Simulation summary

With LAK on r2SCAN geometries, we obtain for an O atom (bonded to 1 In, 1 Ga and 1 Zn; 3.91 Å from the defect) (the lower in coupling of 2 such) at an O vacancy (charge +2; the missing O was bonded to 2 In and 1 Zn; nearest metals In at 2.2 Å, Zn at 2.5 Å, Ga at 2.9 Å, In at 3.4 Å and Zn at 3.5 Å) in InGaZnO₄ quenched into the amorphous state at 3 K ps⁻¹ (remark: such values missed their lab check; a learned potential made the glass) a ¹⁷O NMR quadrupolar coupling parameter C_Q of 4.47 MHz. Calculations on an O atom (of a hydroxyl; neighbours Ga at 1.93 Å (which has 5 O), Zn at 1.93 Å (4 O); H at 0.966 Å; 0.97 Å from the defect) at interstitial H (charge -1; as a hydroxyl; nearest metals Zn at 2.4 Å, Ga at 2.4 Å, Zn at 2.6 Å, Ga at 2.9 Å and Zn at 3.2 Å) in amorphous In-Ga-Zn oxide (In:Ga:Zn = 1:3:6) with r2SCAN (remark: such values missed their lab check; a learned potential made the glass; it may ionize in a larger cell; metals trap two of the electrons, and in HSE06 such forms are almost never as stable as charge +1; the sign means little, as η is near 1) yield a ¹⁷O NMR quadrupolar coupling parameter C_Q of 7.43 MHz and an asymmetry parameter η of the electric field gradient tensor of 0.84. With HSE06 on r2SCAN geometries, we obtain for an O atom (bonded to 3 In and 1 Ga; 2.99 Å from the defect) at an O vacancy holding one H (charge +1; as H on metal; the missing O was bonded to 3 In and 1 Ga; nearest metals In at 2.2 Å, In at 2.3 Å, Zn at 2.8 Å, In at 2.8 Å and Ga at 3.3 Å) in amorphous multicomponent oxide with In, Ga and Zn cations in a mole ratio of 4:1:1 (remark: such values missed their lab check; a learned potential made the glass) a ¹⁷O NMR quadrupolar coupling parameter C_Q of -2.19 MHz. With HSE06 on r2SCAN geometries, we obtain for an O atom (of a hydroxyl; neighbours In at 2.18 Å (which has 6 O), In at 2.24 Å (6 O), In at 2.61 Å (5 O); H at 0.975 Å; 0.97 Å from the defect) at interstitial H (charge -1; as a hydroxyl; nearest metals In at 2.4 Å, In at 2.5 Å, Ga at 2.8 Å, In at 2.9 Å and In at 3.0 Å) in indium gallium oxide (amorphous, 1 In per 1 Ga) (remark: such values missed their lab check; a learned potential made the glass; it may ionize in a larger cell; metals trap two of the electrons, and in HSE06 such forms are almost never as stable as charge +1; includes a lasting rearrangement of the glass; the sign means little, as η is near 1) a ¹⁷O NMR quadrupolar coupling parameter C_Q of -5.49 MHz and an asymmetry parameter η of the electric field gradient tensor of 0.93. With r2SCAN, we obtain for an O atom (bonded to 3 Ga; 3.52 Å from the defect) at interstitial H (charge +1; as a hydroxyl; nearest metals Ga at 2.5 Å, Ga at 2.5 Å, Zn at 2.5 Å, Zn at 2.5 Å and Ga at 2.6 Å) in amorphous Ga-Zn oxide (Ga:Zn = 5:1) (remark: such values missed their lab check; a learned potential made the glass; includes a lasting rearrangement of the glass) a ¹⁷O NMR quadrupolar coupling parameter C_Q of 5.53 MHz and an asymmetry parameter η of the electric field gradient tensor of 0.77. With r2SCAN, we obtain for an O atom (bonded to 2 Ga and 1 Zn; 3.08 Å from the defect) at an O vacancy holding one H (charge -1; as H on metal; the missing O was bonded to 3 Ga; nearest metals Ga at 1.4 Å, In at 2.1 Å, Zn at 2.4 Å, Ga at 3.3 Å and Ga at 3.4 Å) in amorphous multicomponent oxide with In, Ga and Zn cations in a mole ratio of 1:3:2 (remark: such values missed their lab check; a learned potential made the glass; metals trap two of the electrons, and in HSE06 such forms are almost never as stable as charge +1) a ¹⁷O NMR quadrupolar coupling parameter C_Q of 6.17 MHz and an asymmetry parameter η of the electric field gradient tensor of 0.22. Calculations on an O atom (bonded to 3 In at 2.07 to 2.16 Å) in amorphous In2O3 (defect-free, quenched sample 2) with r2SCAN with semicore states (remark: such values missed their lab check; a learned potential made the glass) yield a ¹⁷O NMR quadrupolar coupling parameter C_Q of 3.86 MHz. Calculations on an O atom (bonded to 1 Ga and 3 Zn at 1.90 to 2.08 Å) in amorphous multicomponent oxide with In, Ga and Zn cations in a mole ratio of 1:1:4 (defect-free, melt-quenched sample 4) with r2SCAN (remark: such values missed their lab check; a learned potential made the glass) yield a ¹⁷O NMR quadrupolar coupling parameter C_Q of -3.62 MHz and an asymmetry parameter η of the electric field gradient tensor of 0.36. With HSE06 on r2SCAN geometries, we obtain for an O atom (bonded to 2 In and 1 Ga; to 3 In and 1 Ga without the defect; 2.26 Å from the defect) at an O vacancy (charge +2; the missing O was bonded to 1 In and 2 Ga; nearest metals Ga at 2.1 Å, In at 2.1 Å, Ga at 2.2 Å, Ga at 2.6 Å and Ga at 3.4 Å) in indium gallium oxide (amorphous, 1 In per 2 Ga) (remark: such values missed their lab check; a learned potential made the glass; includes a lasting rearrangement of the glass) a ¹⁷O NMR quadrupolar coupling parameter C_Q of 3.82 MHz. With r2SCAN, we obtain for an O atom (bonded to 3 Ga; 3.81 Å from the defect) at an O vacancy (charge +2; the missing O was bonded to 3 Ga; nearest metals Ga at 1.9 Å, Ga at 2.1 Å, Ga at 2.3 Å, Ga at 3.0 Å and Ga at 3.1 Å) in Ga₂O₃ (amorphous) (remark: such values missed their lab check; a learned potential made the glass; includes a lasting rearrangement of the glass) a ¹⁷O NMR quadrupolar coupling parameter C_Q of 5.31 MHz and an asymmetry parameter η of the electric field gradient tensor of 0.67. With LAK on r2SCAN geometries, we obtain for an O atom (bonded to 1 Ga and 2 Zn; 3.25 Å from the defect) at an O vacancy (charge 0; the missing O was bonded to 1 Ga and 2 Zn; nearest metals Ga at 1.5 Å, Zn at 1.6 Å, Zn at 2.0 Å, Zn at 3.5 Å and Zn at 3.6 Å) in amorphous multicomponent oxide with In, Ga and Zn cations in a mole ratio of 1:1:2 (remark: such values missed their lab check; a learned potential made the glass; the sign means little, as η is near 1) a ¹⁷O NMR quadrupolar coupling parameter C_Q of 4.17 MHz. With HSE06 on r2SCAN geometries, we obtain for an O atom (bonded to 3 In and 1 Ga; 2.64 Å from the defect) at an O vacancy (charge 0; the missing O was bonded to 3 In and 1 Zn; nearest metals Zn at 1.8 Å, In at 2.1 Å, In at 2.6 Å, In at 2.7 Å and Ga at 3.1 Å) in amorphous multicomponent oxide with In, Ga and Zn cations in a mole ratio of 4:2:3 (remark: such values missed their lab check; a learned potential made the glass) a ¹⁷O NMR quadrupolar coupling parameter C_Q of 1.72 MHz. With r2SCAN, we obtain for an O atom (bonded to 3 In; to 4 In without the defect; 1.53 Å from the defect) at interstitial H (charge +1; as a hydroxyl; nearest metals Zn at 2.3 Å, Zn at 2.3 Å, Zn at 2.5 Å, In at 2.6 Å and In at 2.7 Å) in amorphous multicomponent oxide with In, Ga and Zn cations in a mole ratio of 3:1:2 (remark: such values missed their lab check; a learned potential made the glass; the sign means little, as η is near 1) a ¹⁷O NMR quadrupolar coupling parameter C_Q of 2.77 MHz and an asymmetry parameter η of the electric field gradient tensor of 0.90. With r2SCAN, we obtain for an O atom (bonded to 1 Ga and 2 Zn at 1.82 to 2.00 Å) in amorphous multicomponent oxide with In, Ga and Zn cations in a mole ratio of 2:1:1 (defect-free, melt-quenched sample 1) (remark: such values missed their lab check; a learned potential made the glass) a ¹⁷O NMR quadrupolar coupling parameter C_Q of -4.71 MHz and an asymmetry parameter η of the electric field gradient tensor of 0.84. With r2SCAN, we obtain for an O atom (bonded to 3 In; 3.02 Å from the defect) at interstitial H (charge -1; as H on metal; nearest metals In at 1.9 Å, Ga at 2.4 Å, In at 2.6 Å, Ga at 2.9 Å and In at 3.0 Å) in indium gallium oxide (amorphous, 2 In per 1 Ga) (remark: such values missed their lab check; a learned potential made the glass; usually not the lowest form at this charge) a ¹⁷O NMR quadrupolar coupling parameter C_Q of -2.36 MHz and an asymmetry parameter η of the electric field gradient tensor of 0.56. With r2SCAN, we obtain for an O atom (bonded to 2 In and 1 Ga at 1.85 to 2.12 Å) in amorphous multicomponent oxide with In, Ga and Zn cations in a mole ratio of 5:1:3 (defect-free, melt-quenched sample 4) (remark: such values missed their lab check; a learned potential made the glass) a ¹⁷O NMR quadrupolar coupling parameter C_Q of 6.00 MHz and an asymmetry parameter η of the electric field gradient tensor of 0.43. With LAK on r2SCAN geometries, we obtain for an O atom (bonded to 1 Ga and 2 Zn; 2.82 Å from the defect) at interstitial H (charge -1; as H on metal; nearest metals Zn at 1.6 Å, Ga at 2.6 Å, Zn at 2.6 Å, Zn at 3.0 Å and Ga at 3.1 Å) in gallium zinc oxide (amorphous, 1 Ga per 1 Zn) (remark: such values missed their lab check; a learned potential made the glass; usually not the lowest form at this charge) a ¹⁷O NMR quadrupolar coupling parameter C_Q of 3.95 MHz. With LAK on r2SCAN geometries, we obtain for an O atom (bonded to 3 In at 2.05 to 2.12 Å) in amorphous In-Ga-Zn oxide (In:Ga:Zn = 2:2:1) (defect-free, quenched sample 8) (remark: such values missed their lab check; a learned potential made the glass) a ¹⁷O NMR quadrupolar coupling parameter C_Q of -2.97 MHz. Calculations on an O atom (bonded to 4 Zn; 3.72 Å from the defect) at an O vacancy holding two H (charge 0; as two H on metals; the missing O was bonded to 2 In and 2 Zn; nearest metals Zn at 1.9 Å, Zn at 2.3 Å, In at 2.4 Å, In at 2.6 Å and Zn at 2.7 Å) in indium zinc oxide (amorphous, 1 In per 3 Zn) with HSE06 on r2SCAN geometries (remark: such values missed their lab check; a learned potential made the glass; includes a lasting rearrangement of the glass) yield a ¹⁷O NMR quadrupolar coupling parameter C_Q of -0.49 MHz.